{"compound": "bixbyite In2O3", "space_group": "Ia-3", "system": "vacancy of In, charge +1, spin 1, on the In site with 6 O at a mean 2.19 Å, about C1 symmetry, nucleus: In with 6 O at 2.11 to 2.23 Å, 2.18 Å from the atom with the most spin", "method": "r2SCAN on HSE06 geometries", "remark": "a lower, rearranged state exists; the state is in doubt; the isotropic part lacks core polarization", "isotropic ¹¹⁵In hyperfine coupling a [MHz]": -47.3, "axial ¹¹⁵In hyperfine coupling b (A∥ = a + 2b) [MHz]": -1.07}